1. single Au adatom on monolayer WSe2: transition-state theory on rev-vdW-DF2 (remark: the same calculation in r2SCAN+rVV10 missed its lab check on barriers; the prefactor is assumed, and may be tenfold off; only a scale, as the barrier is under 3 kT) hopping rate per path in the easiest direction at 25 °C 9.6e+11 s⁻¹, hopping rate per path in the easiest direction at 100 °C 1.7e+12 s⁻¹, hopping rate per path in the easiest direction at 250 °C 3.8e+12 s⁻¹, hopping rate per path in the easiest direction at 400 °C 6.1e+12 s⁻¹
2. H monomer on Ru(0001): transition-state theory on RPBE with r²SCAN+rVV10's prefactor (remark: the same calculation in r2SCAN+rVV10 missed its lab check on barriers) hopping rate per path in the easiest direction at 25 °C 9.4e+10 s⁻¹, hopping rate per path in the easiest direction at 100 °C 2.6e+11 s⁻¹
3. single Mo adatom on a pseudomorphic monolayer Mo film on W(110): transition-state theory on RPBE with r²SCAN+rVV10's prefactor (remark: not checked against measurements; the added element's arrangement is assumed) hopping rate per path in the easiest direction at 25 °C 140 s⁻¹, hopping rate per path in the easiest direction at 100 °C 15000 s⁻¹, hopping rate per path in the easiest direction at 250 °C 3.2e+06 s⁻¹, hopping rate per path in the easiest direction at 400 °C 6.2e+07 s⁻¹
4. a single Ti adatom on Cu(111): transition-state theory on PBEsol with r²SCAN+rVV10's prefactor (remark: the same calculation in r2SCAN+rVV10 missed its lab check on barriers; only a scale, as the barrier is under 3 kT) hopping rate per path in the easiest direction at 25 °C 8.7e+11 s⁻¹, hopping rate per path in the easiest direction at 100 °C 1e+12 s⁻¹, hopping rate per path in the easiest direction at 250 °C 1.2e+12 s⁻¹, hopping rate per path in the easiest direction at 400 °C 1.3e+12 s⁻¹
5. isolated Ni atom on 2×1-reconstructed Si(100) with each dimer atom capped by one H: transition-state theory on rev-vdW-DF2 with r²SCAN+rVV10's prefactor (remark: the same calculation in r2SCAN+rVV10 missed its lab check on barriers; the adatom is metastable, as it's lower once it enters or rearranges the surface; it lies within the top layers, so is no ordinary adatom) hopping rate per path in the easiest direction at 25 °C 1.5e-08 s⁻¹, hopping rate per path in the easiest direction at 100 °C 0.00025 s⁻¹, hopping rate per path in the easiest direction at 250 °C 16 s⁻¹, hopping rate per path in the easiest direction at 400 °C 7100 s⁻¹
6. a single F adatom on Co(0001): transition-state theory on RPBE (remark: the same calculation in r2SCAN+rVV10 missed its lab check on barriers) hopping rate per path in the easiest direction at 25 °C 9.2e+09 s⁻¹, hopping rate per path in the easiest direction at 100 °C 3.1e+10 s⁻¹, hopping rate per path in the easiest direction at 250 °C 1.3e+11 s⁻¹
7. Mg monomer on Mo(110): transition-state theory on PBEsol with r²SCAN+rVV10's prefactor (remark: the same calculation in r2SCAN+rVV10 missed its lab check on barriers) hopping rate per path in the easiest direction at 25 °C 2e+09 s⁻¹, hopping rate per path in the easiest direction at 100 °C 8.6e+09 s⁻¹, hopping rate per path in the easiest direction at 250 °C 4.5e+10 s⁻¹, hopping rate per path in the easiest direction at 400 °C 1.1e+11 s⁻¹
8. a single Mg adatom on bare θ-TaN(0001), ending in Ta: transition-state theory on RPBE with rev-vdW-DF2's prefactor (remark: the same calculation in r2SCAN+rVV10 missed its lab check on barriers; only a scale, as the barrier is under 3 kT) hopping rate per path in the easiest direction at 250 °C 1.8e+11 s⁻¹, hopping rate per path in the easiest direction at 400 °C 3.4e+11 s⁻¹
9. isolated Ru adatom on a pseudomorphic Pt monolayer on Ir(111): transition-state theory on r²SCAN+rVV10 (remark: not checked against measurements; the added element's arrangement is assumed; only a scale, as the barrier is under 3 kT) hopping rate per path in the easiest direction at 400 °C 1.4e+11 s⁻¹
10. single Ni adatom on unpassivated Ti-terminated TiN(111): transition-state theory on r²SCAN+rVV10 with rev-vdW-DF2's prefactor (remark: this method missed its lab check on barriers; the program warned about an electronic state; the slab's magnetism may be an artefact; only a scale, as the barrier is under 3 kT) hopping rate per path in the easiest direction at 400 °C 1.9e+11 s⁻¹
11. a single W adatom on one layer of pseudomorphic Nb on Ta(110): transition-state theory on RPBE with r²SCAN+rVV10's prefactor (remark: not checked against measurements; the added element's arrangement is assumed) hopping rate per path in the easiest direction at 25 °C 880 s⁻¹, hopping rate per path in the easiest direction at 100 °C 64000 s⁻¹, hopping rate per path in the easiest direction at 250 °C 8.4e+06 s⁻¹, hopping rate per path in the easiest direction at 400 °C 1.3e+08 s⁻¹
12. one adsorbed As atom on the bare (110) surface of InAs: transition-state theory on HSE06//r²SCAN+rVV10 with r²SCAN+rVV10's prefactor (remark: the same calculation in r2SCAN+rVV10 missed its lab check on barriers; probably depends on the cell's size) hopping rate per path in the easiest direction at 25 °C 1.4e-05 s⁻¹, hopping rate per path in the easiest direction at 100 °C 0.043 s⁻¹, hopping rate per path in the easiest direction at 250 °C 420 s⁻¹, hopping rate per path in the easiest direction at 400 °C 69000 s⁻¹
13. Rh self-adatom on Rh(111) with 25 at.% Mg in the outermost layer: transition-state theory on PBEsol (remark: not checked against measurements; the added element's arrangement is assumed) hopping rate per path in the easiest direction at 25 °C 0.00060 s⁻¹, hopping rate per path in the easiest direction at 100 °C 0.82 s⁻¹, hopping rate per path in the easiest direction at 250 °C 3100 s⁻¹, hopping rate per path in the easiest direction at 400 °C 290000 s⁻¹